Compound  Space group  Case  Theory  Remark  Result
first intermediate in the aqueous cleavage of the Si-N bond of Si(NH2)2(OH)-NHSiH3 (a cluster model of silicon nitride) by H2O2 (keeping its O-O bond)  -  3 further explicit waters, etchant at 1 mol/L, associative path; at this point: adduct  B3LYP-D4/C-PCM  -  Si-N bond distance (bond to the leaving group) 1.733 Å
cleavage of the Si-N bond in Si(NHSiH₃)₂F-NHSiH₃ (a Si3N4 model cluster) by aqueous F⁻  -  3 further explicit waters, etchant at 1 mol/L, associative path  ωB97M-V/SMD//B3LYP-D4  this method missed its lab check; the change with temperature is unreliable; ωB97M-V's Si-N barriers are far below those from measured etch rates  maximum Gibbs energy rise from the reactants or any minimum to a later transition state at 80 °C 88.7 kJ mol⁻¹; log10 of the pseudo-first-order Eyring rate constant per bond in s⁻¹ at 80 °C and 1 mol/L etchant -0.3
zinc-blende GeSi  F-43m  Fe on Ge's site, ordered model, charge -1, 1 unpaired electron, no free-carrier scattering, 1e20 defects/cm³  r2SCAN + T-matrix and Boltzmann transport  this method missed its lab check on dopants that give free carriers; leaves out scattering by the defect's spin or reorientation; rough, as its electronic state depends on the k-points; the real, disordered material conducts heat much less well  phonon thermal conductivity degradation (T = 300 K) 77 %; additional thermal resistivity at 300 K 26 m K/kW
interstitially incorporated Mo in amorphous Pd₈₀Si₂₀  -  relaxed from the largest voids, mean over sites  PBEsol on r2SCAN geometries  not checked against measurements; a learned potential made the glass  solution energy referenced to bulk Mo 1.26 eV
Al(CH3CH(CH2)CH3)2(N(CH3)2) adsorbed on Al-terminated Al3Ti(110)  -  -  r2SCAN+rVV10//rev-vdW-DF2  the same calculation in rev-vdW-DF2 missed its lab check  surface binding energy of the adsorbate, E_b (negative if bound) -1.96 eV; formation energy referenced to solid Al and gas-phase CH₄, NH₃ and H₂ 5.67 eV
MoOCl₃ + CH₃OH → Mo(CH₃O)(OH)Cl₃ (addition, gas phase)  -  -  transition-state theory with Eckart tunneling on ωB97M-V//ωB97X-D3(BJ)  not checked against measurements; may be far slower at low pressure  log10 of the fraction of collisions leading to reaction at 100 °C (high-pressure limit) -14.6; log10 of the fraction of collisions leading to reaction at 200 °C (high-pressure limit) -13.0; log10 of the fraction of collisions leading to reaction at 300 °C (high-pressure limit) -11.8; log10 of the fraction of collisions leading to reaction at 400 °C (high-pressure limit) -10.9
diamond cubic Si  Fd-3m  N on Si's site next to interstitial C, charge -1, C1 symmetry, local vibrational mode: the 2nd highest of 5  HSE06 at r2SCAN's lattice  -  harmonic vibrational frequency (64-site supercell, single k-point) 726 cm⁻¹
nitrogen ingress at the (0001) face of ruthenium  -  1.7 N atoms/nm², from its most stable site up to 2.15 Å deep to that 2.15 to 4.3 Å deep  BEEF-vdW on rescaled rev-vdW-DF2 geometries  -  overall activation barrier E_a (not ZPE-corrected) 2.36 eV